Relaxed structures from a DFT study of atomic H adsorbed on Si-terminated NiSi2(111) precovered with 9.5 Cl per nm²

They can include metastable forms and reference structures, such as a clean host or a free molecule. Learned potentials proposed many of the starting structures, and made any amorphous part.

A slab (Cl11HNi36Si72), relaxed in rev-vdW-DF2 with the first 54 atoms held:
120
Lattice="11.5344 0 0 -5.7672 9.9891 0 0 0 27.5" pbc="T T F"
Si 0 2.22 6
Si 3.845 2.22 6
Si 7.69 2.22 6
Si -1.922 5.55 6
Si 1.922 5.55 6
Si 5.767 5.55 6
Si -3.845 8.879 6
Si 0 8.879 6
Si 3.845 8.879 6
Ni 1.922 1.11 6.785
Ni 5.767 1.11 6.785
Ni 9.612 1.11 6.785
Ni 0 4.44 6.785
Ni 3.845 4.44 6.785
Ni 7.69 4.44 6.785
Ni -1.922 7.769 6.785
Ni 1.922 7.769 6.785
Ni 5.767 7.769 6.785
Si 0 0 7.57
Si 3.845 0 7.57
Si 7.69 0 7.57
Si -1.922 3.33 7.57
Si 1.922 3.33 7.57
Si 5.767 3.33 7.57
Si -3.845 6.659 7.57
Si 0 6.659 7.57
Si 3.845 6.659 7.57
Si 1.922 1.11 9.139
Si 5.767 1.11 9.139
Si 9.612 1.11 9.139
Si 0 4.44 9.139
Si 3.845 4.44 9.139
Si 7.69 4.44 9.139
Si -1.922 7.769 9.139
Si 1.922 7.769 9.139
Si 5.767 7.769 9.139
Ni 0 0 9.924
Ni 3.845 0 9.924
Ni 7.69 0 9.924
Ni -1.922 3.33 9.924
Ni 1.922 3.33 9.924
Ni 5.767 3.33 9.924
Ni -3.845 6.659 9.924
Ni 0 6.659 9.924
Ni 3.845 6.659 9.924
Si 0 2.22 10.709
Si 3.845 2.22 10.709
Si 7.69 2.22 10.709
Si -1.922 5.55 10.709
Si 1.922 5.55 10.709
Si 5.767 5.55 10.709
Si -3.845 8.879 10.709
Si 0 8.879 10.709
Si 3.845 8.879 10.709
Si -1.881 3.303 12.288
Si 1.961 3.307 12.263
Si 5.794 3.303 12.315
Si -3.817 6.649 12.306
Si 0.042 6.633 12.29
Si 3.875 6.648 12.283
Si -5.743 9.981 12.269
Si -1.902 9.951 12.28
Si 1.963 9.959 12.291
Ni 0.058 2.209 13.033
Ni 3.854 2.164 13.013
Ni 1.966 5.52 13.031
Ni 0.044 8.844 13.031
Ni 3.893 8.862 13.04
Ni 7.753 2.169 13.062
Ni -1.861 5.52 13.056
Ni 5.778 5.557 13.069
Ni -3.846 8.88 13.063
Si 7.718 4.415 13.741
Si 5.797 1.077 13.823
Si 1.981 7.738 13.822
Si -1.91 7.77 13.779
Si 9.706 1.081 13.891
Si 0.062 4.404 13.899
Si 3.864 4.387 13.852
Si 5.785 7.77 13.945
Si 1.934 1.092 13.968
Si 3.882 2.118 15.387
Si 0.09 2.253 15.42
Si 1.956 5.475 15.439
Si 7.722 2.165 15.501
Si 5.749 5.493 15.524
Si -1.904 5.564 15.481
Si -3.882 8.921 15.513
Si 0.038 8.851 15.466
Si 3.894 8.876 15.465
Ni 7.695 4.41 15.957
Ni -1.932 7.802 16.003
Ni 5.797 1.062 16.089
Ni 3.864 4.295 16.12
Ni 1.973 7.728 16.053
Ni 9.672 1.119 16.157
Ni -0.032 4.498 16.18
Ni 5.762 7.677 16.238
Ni 1.966 1.14 16.349
Si 5.834 3.269 16.939
Si 9.53 3.361 16.881
Si -3.754 6.568 16.877
Si -0.011 6.772 16.914
Si 3.761 6.479 16.964
Si -1.854 9.938 17.017
Si 1.939 9.947 16.954
H 10.442 0.963 17.626
Si 2.636 3.03 17.586
Si 0.442 0.635 17.945
Cl 0.874 4.065 18.247
Cl 5.763 8.572 18.365
Cl -3.51 6.416 18.929
Cl 9.453 3.333 18.951
Cl 6.248 3.498 18.951
Cl 3.635 6.342 19.041
Cl -0.011 6.947 18.982
Cl 2.074 9.95 19.027
Cl -1.911 9.607 19.067
Cl 3.316 2.742 19.519
Cl 0.428 1.193 19.944

A slab (Cl11HNi36Si72), relaxed in rev-vdW-DF2 with the first 54 atoms held:
120
Lattice="11.5344 0 0 -5.7672 9.9891 0 0 0 27.5" pbc="T T F"
Si 0 2.22 6
Si 3.845 2.22 6
Si 7.69 2.22 6
Si -1.922 5.55 6
Si 1.922 5.55 6
Si 5.767 5.55 6
Si -3.845 8.879 6
Si 0 8.879 6
Si 3.845 8.879 6
Ni 1.922 1.11 6.785
Ni 5.767 1.11 6.785
Ni 9.612 1.11 6.785
Ni 0 4.44 6.785
Ni 3.845 4.44 6.785
Ni 7.69 4.44 6.785
Ni -1.922 7.769 6.785
Ni 1.922 7.769 6.785
Ni 5.767 7.769 6.785
Si 0 0 7.57
Si 3.845 0 7.57
Si 7.69 0 7.57
Si -1.922 3.33 7.57
Si 1.922 3.33 7.57
Si 5.767 3.33 7.57
Si -3.845 6.659 7.57
Si 0 6.659 7.57
Si 3.845 6.659 7.57
Si 1.922 1.11 9.139
Si 5.767 1.11 9.139
Si 9.612 1.11 9.139
Si 0 4.44 9.139
Si 3.845 4.44 9.139
Si 7.69 4.44 9.139
Si -1.922 7.769 9.139
Si 1.922 7.769 9.139
Si 5.767 7.769 9.139
Ni 0 0 9.924
Ni 3.845 0 9.924
Ni 7.69 0 9.924
Ni -1.922 3.33 9.924
Ni 1.922 3.33 9.924
Ni 5.767 3.33 9.924
Ni -3.845 6.659 9.924
Ni 0 6.659 9.924
Ni 3.845 6.659 9.924
Si 0 2.22 10.709
Si 3.845 2.22 10.709
Si 7.69 2.22 10.709
Si -1.922 5.55 10.709
Si 1.922 5.55 10.709
Si 5.767 5.55 10.709
Si -3.845 8.879 10.709
Si 0 8.879 10.709
Si 3.845 8.879 10.709
Si 0.025 0.003 12.291
Si -1.912 3.312 12.287
Si 1.944 3.332 12.271
Si 5.778 3.297 12.275
Si -3.825 6.635 12.306
Si 0.032 6.641 12.303
Si 3.897 6.645 12.272
Si -1.881 9.979 12.302
Si 1.953 9.984 12.285
Ni 0.019 2.226 13.034
Ni 3.84 2.211 13.031
Ni 7.697 2.203 13.036
Ni 1.988 5.556 13.006
Ni 3.88 8.876 13.03
Ni -1.903 5.508 13.069
Ni 5.797 5.493 13.053
Ni -3.829 8.884 13.06
Ni 0.064 8.873 13.086
Si -1.888 7.755 13.748
Si 9.627 1.117 13.826
Si 5.781 7.719 13.806
Si 1.931 1.114 13.898
Si 5.764 1.13 13.902
Si 0.075 4.441 13.86
Si 3.879 4.407 13.947
Si 7.716 4.396 13.925
Si 1.985 7.754 13.896
Si 0.075 2.228 15.444
Si 3.777 2.208 15.425
Si 2.052 5.567 15.363
Si 3.897 8.861 15.433
Si 7.686 2.208 15.471
Si 5.817 5.4 15.487
Si -1.802 5.509 15.518
Si -3.831 8.811 15.497
Si 0.088 8.896 15.538
Ni -1.846 7.746 15.965
Ni 5.761 7.651 16.04
Ni 9.646 1.107 16.061
Ni 0.184 4.471 16.129
Ni 1.903 0.978 16.183
Ni 5.732 1.15 16.175
Ni 7.862 4.419 16.208
Ni 2.008 7.763 16.21
Ni 3.85 4.388 16.311
Si -3.761 6.697 16.878
Si 0.03 6.671 16.934
Si 5.694 9.838 16.919
Si -1.861 9.886 16.919
Si 7.704 0.069 16.99
Si -1.67 3.287 16.968
Si 4.084 6.531 17.213
Si 5.202 2.948 17.61
Si 1.93 4.015 17.589
H 2.641 7.347 17.607
Cl 1.772 1.967 18.244
Cl 7.036 3.895 18.27
Cl -3.644 6.863 18.936
Cl -1.482 3.255 19.043
Cl -0.249 6.92 18.962
Cl -1.943 9.645 18.968
Cl 5.523 9.687 18.982
Cl 7.684 0.082 19.067
Cl 4.575 6.479 19.236
Cl 1.889 4.737 19.531
Cl 4.639 2.679 19.605

A slab (Cl11HNi36Si72), relaxed in rev-vdW-DF2 with the first 54 atoms held:
120
Lattice="11.5344 0 0 -5.7672 9.9891 0 0 0 27.5" pbc="T T F"
Si 0 2.22 6
Si 3.845 2.22 6
Si 7.69 2.22 6
Si -1.922 5.55 6
Si 1.922 5.55 6
Si 5.767 5.55 6
Si -3.845 8.879 6
Si 0 8.879 6
Si 3.845 8.879 6
Ni 1.922 1.11 6.785
Ni 5.767 1.11 6.785
Ni 9.612 1.11 6.785
Ni 0 4.44 6.785
Ni 3.845 4.44 6.785
Ni 7.69 4.44 6.785
Ni -1.922 7.769 6.785
Ni 1.922 7.769 6.785
Ni 5.767 7.769 6.785
Si 0 0 7.57
Si 3.845 0 7.57
Si 7.69 0 7.57
Si -1.922 3.33 7.57
Si 1.922 3.33 7.57
Si 5.767 3.33 7.57
Si -3.845 6.659 7.57
Si 0 6.659 7.57
Si 3.845 6.659 7.57
Si 1.922 1.11 9.139
Si 5.767 1.11 9.139
Si 9.612 1.11 9.139
Si 0 4.44 9.139
Si 3.845 4.44 9.139
Si 7.69 4.44 9.139
Si -1.922 7.769 9.139
Si 1.922 7.769 9.139
Si 5.767 7.769 9.139
Ni 0 0 9.924
Ni 3.845 0 9.924
Ni 7.69 0 9.924
Ni -1.922 3.33 9.924
Ni 1.922 3.33 9.924
Ni 5.767 3.33 9.924
Ni -3.845 6.659 9.924
Ni 0 6.659 9.924
Ni 3.845 6.659 9.924
Si 0 2.22 10.709
Si 3.845 2.22 10.709
Si 7.69 2.22 10.709
Si -1.922 5.55 10.709
Si 1.922 5.55 10.709
Si 5.767 5.55 10.709
Si -3.845 8.879 10.709
Si 0 8.879 10.709
Si 3.845 8.879 10.709
Si 0.032 0.003 12.289
Si 1.952 3.323 12.268
Si 5.793 3.308 12.267
Si 9.625 3.304 12.292
Si -3.813 6.638 12.303
Si 0.036 6.637 12.319
Si 3.899 6.643 12.283
Si -1.889 9.987 12.28
Si 1.952 9.985 12.288
Ni 0.035 2.216 13.033
Ni 3.868 2.214 13.018
Ni 7.693 2.2 13.049
Ni 2.002 5.532 13.024
Ni 0.035 8.899 13.049
Ni 3.888 8.879 13.036
Ni -1.908 5.497 13.077
Ni 5.81 5.503 13.059
Ni -3.817 8.891 13.055
Si -1.883 7.753 13.747
Si 9.634 1.124 13.824
Si 5.795 7.732 13.771
Si 1.96 7.767 13.816
Si 1.963 1.123 13.889
Si 5.763 1.128 13.934
Si 0.064 4.423 13.857
Si 3.903 4.399 13.939
Si 7.709 4.389 13.943
Si 0.081 2.198 15.449
Si 3.818 2.218 15.398
Si 2.007 5.576 15.394
Si 7.664 2.18 15.478
Si -1.83 5.467 15.537
Si 5.799 5.454 15.498
Si -3.796 8.815 15.481
Si 0.061 8.877 15.49
Si 3.885 8.862 15.474
Ni -1.843 7.694 15.964
Ni 5.804 7.702 15.993
Ni 9.628 1.103 16.058
Ni 0.149 4.438 16.127
Ni 1.973 7.762 16.078
Ni 1.948 0.977 16.162
Ni 5.728 1.105 16.247
Ni 7.797 4.391 16.233
Ni 3.807 4.43 16.286
Si -3.765 6.686 16.869
Si 0.062 6.665 16.942
Si -1.865 9.806 16.925
Si 5.726 9.881 16.893
Si -1.685 3.257 16.976
Si 3.887 6.696 16.961
Si 1.963 9.96 16.99
Si 1.86 4.018 17.568
H 4.441 3.838 17.674
Si 5.429 2.572 17.959
Cl 2.002 1.979 18.218
Cl 7.092 3.853 18.365
Cl -3.796 6.842 18.935
Cl -1.415 3.226 19.046
Cl -0.254 6.846 18.977
Cl 4.228 6.821 19
Cl -1.996 9.535 18.972
Cl 5.629 9.796 18.963
Cl 1.983 9.985 19.073
Cl 1.953 4.688 19.529
Cl 4.93 2.364 19.968

A slab (Cl11HNi36Si72), relaxed in rev-vdW-DF2 with the first 54 atoms held:
120
Lattice="11.5344 0 0 -5.7672 9.9891 0 0 0 27.5" pbc="T T F"
Si 0 2.22 6
Si 3.845 2.22 6
Si 7.69 2.22 6
Si -1.922 5.55 6
Si 1.922 5.55 6
Si 5.767 5.55 6
Si -3.845 8.879 6
Si 0 8.879 6
Si 3.845 8.879 6
Ni 1.922 1.11 6.785
Ni 5.767 1.11 6.785
Ni 9.612 1.11 6.785
Ni 0 4.44 6.785
Ni 3.845 4.44 6.785
Ni 7.69 4.44 6.785
Ni -1.922 7.769 6.785
Ni 1.922 7.769 6.785
Ni 5.767 7.769 6.785
Si 0 0 7.57
Si 3.845 0 7.57
Si 7.69 0 7.57
Si -1.922 3.33 7.57
Si 1.922 3.33 7.57
Si 5.767 3.33 7.57
Si -3.845 6.659 7.57
Si 0 6.659 7.57
Si 3.845 6.659 7.57
Si 1.922 1.11 9.139
Si 5.767 1.11 9.139
Si 9.612 1.11 9.139
Si 0 4.44 9.139
Si 3.845 4.44 9.139
Si 7.69 4.44 9.139
Si -1.922 7.769 9.139
Si 1.922 7.769 9.139
Si 5.767 7.769 9.139
Ni 0 0 9.924
Ni 3.845 0 9.924
Ni 7.69 0 9.924
Ni -1.922 3.33 9.924
Ni 1.922 3.33 9.924
Ni 5.767 3.33 9.924
Ni -3.845 6.659 9.924
Ni 0 6.659 9.924
Ni 3.845 6.659 9.924
Si 0 2.22 10.709
Si 3.845 2.22 10.709
Si 7.69 2.22 10.709
Si -1.922 5.55 10.709
Si 1.922 5.55 10.709
Si 5.767 5.55 10.709
Si -3.845 8.879 10.709
Si 0 8.879 10.709
Si 3.845 8.879 10.709
Si 0.032 0.007 12.284
Si 7.724 -0.001 12.285
Si -1.91 3.312 12.277
Si 1.951 3.33 12.271
Si 5.783 3.306 12.277
Si -3.821 6.634 12.307
Si 0.031 6.643 12.306
Si 3.892 6.662 12.297
Si -1.89 9.985 12.285
Ni 0.022 2.224 13.03
Ni 3.851 2.207 13.024
Ni 7.701 2.205 13.036
Ni 1.98 5.549 13.009
Ni 0.041 8.891 13.042
Ni -1.902 5.508 13.07
Ni 5.797 5.502 13.069
Ni -3.818 8.886 13.059
Ni 3.888 8.91 13.07
Si 5.792 7.735 13.773
Si -1.879 7.758 13.753
Si 1.963 7.77 13.822
Si 1.936 1.119 13.886
Si 5.771 1.128 13.905
Si 9.631 1.15 13.9
Si 0.068 4.431 13.868
Si 3.882 4.402 13.939
Si 7.719 4.391 13.938
Si 0.101 2.229 15.414
Si 3.801 2.186 15.41
Si 7.674 2.194 15.438
Si 2.048 5.561 15.385
Si 5.829 5.403 15.537
Si -1.778 5.503 15.509
Si -3.781 8.806 15.492
Si 0.086 8.876 15.486
Si 3.904 8.867 15.504
Ni -1.819 7.725 15.975
Ni 5.819 7.658 15.994
Ni 2.009 7.754 16.084
Ni 1.931 0.973 16.168
Ni 5.745 1.111 16.184
Ni 9.656 1.132 16.183
Ni 0.195 4.444 16.151
Ni 7.902 4.384 16.229
Ni 3.869 4.349 16.281
Si -3.73 6.668 16.866
Si 0.098 6.675 16.948
Si 5.756 9.824 16.893
Si -1.84 9.86 16.942
Si 3.922 6.616 16.973
Si 1.928 9.963 17
Si -1.624 3.385 17.109
H 9.624 1.741 17.605
Si 5.196 2.919 17.611
Si 1.971 4.015 17.595
Cl 1.78 1.974 18.23
Cl 7.052 3.823 18.273
Cl -3.739 6.834 18.927
Cl 4.269 6.763 19.008
Cl -0.182 6.976 18.97
Cl -1.992 9.62 18.989
Cl 5.62 9.703 18.961
Cl 7.712 0 19.078
Cl -1.46 3.669 19.183
Cl 1.913 4.715 19.543
Cl 4.64 2.655 19.611

A slab (Cl11Ni36Si72), relaxed in rev-vdW-DF2 with the first 54 atoms held:
119
Lattice="11.5344 0 0 -5.7672 9.9891 0 0 0 27.5" pbc="T T F"
Si 0 2.22 6
Si 3.845 2.22 6
Si 7.69 2.22 6
Si -1.922 5.55 6
Si 1.922 5.55 6
Si 5.767 5.55 6
Si -3.845 8.879 6
Si 0 8.879 6
Si 3.845 8.879 6
Ni 1.922 1.11 6.785
Ni 5.767 1.11 6.785
Ni 9.612 1.11 6.785
Ni 0 4.44 6.785
Ni 3.845 4.44 6.785
Ni 7.69 4.44 6.785
Ni -1.922 7.769 6.785
Ni 1.922 7.769 6.785
Ni 5.767 7.769 6.785
Si 0 0 7.57
Si 3.845 0 7.57
Si 7.69 0 7.57
Si -1.922 3.33 7.57
Si 1.922 3.33 7.57
Si 5.767 3.33 7.57
Si -3.845 6.659 7.57
Si 0 6.659 7.57
Si 3.845 6.659 7.57
Si 1.922 1.11 9.139
Si 5.767 1.11 9.139
Si 9.612 1.11 9.139
Si 0 4.44 9.139
Si 3.845 4.44 9.139
Si 7.69 4.44 9.139
Si -1.922 7.769 9.139
Si 1.922 7.769 9.139
Si 5.767 7.769 9.139
Ni 0 0 9.924
Ni 3.845 0 9.924
Ni 7.69 0 9.924
Ni -1.922 3.33 9.924
Ni 1.922 3.33 9.924
Ni 5.767 3.33 9.924
Ni -3.845 6.659 9.924
Ni 0 6.659 9.924
Ni 3.845 6.659 9.924
Si 0 2.22 10.709
Si 3.845 2.22 10.709
Si 7.69 2.22 10.709
Si -1.922 5.55 10.709
Si 1.922 5.55 10.709
Si 5.767 5.55 10.709
Si -3.845 8.879 10.709
Si 0 8.879 10.709
Si 3.845 8.879 10.709
Si 0.019 0.002 12.278
Si -1.89 3.304 12.293
Si 1.959 3.309 12.269
Si 5.788 3.308 12.306
Si -3.824 6.646 12.308
Si 0.037 6.637 12.294
Si 3.874 6.66 12.29
Si -1.906 9.951 12.284
Si 1.954 9.966 12.297
Ni 0.048 2.222 13.023
Ni 3.863 2.167 13.003
Ni 7.732 2.183 13.045
Ni 1.967 5.527 13.03
Ni 0.036 8.845 13.038
Ni 3.884 8.88 13.042
Ni -1.872 5.524 13.059
Ni 5.772 5.551 13.07
Ni -3.852 8.876 13.057
Si 5.796 1.081 13.835
Si 7.711 4.413 13.758
Si 1.979 7.746 13.827
Si -1.919 7.772 13.779
Si 1.931 1.094 13.944
Si 9.684 1.103 13.907
Si 0.055 4.42 13.892
Si 3.857 4.381 13.862
Si 5.774 7.768 13.936
Si 3.883 2.104 15.377
Si 0.089 2.272 15.412
Si 1.954 5.48 15.441
Si 7.739 2.138 15.504
Si -1.923 5.537 15.497
Si 5.736 5.452 15.527
Si 0.033 8.849 15.486
Si -3.898 8.908 15.517
Si 3.904 8.895 15.489
Ni 7.688 4.372 15.978
Ni -1.947 7.784 15.999
Ni 5.802 1.05 16.101
Ni 3.839 4.264 16.132
Ni 1.982 7.74 16.06
Ni 9.73 1.122 16.184
Ni -0.036 4.498 16.174
Ni 5.746 7.629 16.213
Ni 1.936 1.138 16.284
Si 9.542 3.318 16.942
Si -3.78 6.554 16.873
Si -0.014 6.77 16.902
Si 5.814 3.246 16.958
Si 3.754 6.46 16.969
Si -1.9 9.941 17.006
Si 1.987 9.96 17
Si 0.029 0.681 17.615
Si 2.577 2.965 17.599
Cl 0.871 4.107 18.234
Cl 5.706 8.605 18.274
Cl -3.61 6.468 18.933
Cl 6.17 3.46 18.98
Cl 9.382 3.524 18.99
Cl 3.631 6.317 19.042
Cl -0.041 6.958 18.966
Cl -1.966 9.581 19.044
Cl 2.044 9.942 19.074
Cl 0.067 1.29 19.616
Cl 3.203 2.674 19.552
